Computed values

LAK on r2SCAN geometries run on amorphous InGaZnO4, Zn atom (bonded to 4 O; 3.76 Å from the defect) at an O vacancy (charge 0; the missing O was bonded to 2 Ga and 1 Zn; nearest metals Ga at 1.3 Å, Zn at 1.9 Å, Ga at 2.5 Å, Ga at 3.1 Å and Zn at 3.4 Å) (remark: such values missed their lab check; a learned potential made the glass; the sign means little, as η is near 1) finished: C_Q (e²qQ/h) of ⁶⁷Zn = 24.2 MHz
LAK on r2SCAN geometries run on amorphous In-Ga-Zn oxide (In:Ga:Zn = 2:1:2), Zn atom (bonded to 4 O; 2.40 Å from the defect) at interstitial H (charge -1; as a hydroxyl; nearest metals Zn at 2.4 Å, In at 2.5 Å, Zn at 2.7 Å, Zn at 2.7 Å and In at 2.9 Å) (remark: such values missed their lab check; a learned potential made the glass; metals trap two of the electrons, and in HSE06 such forms are almost never as stable as charge +1; includes a lasting rearrangement of the glass; the sign means little, as η is near 1) finished: C_Q (e²qQ/h) of ⁶⁷Zn = -16.3 MHz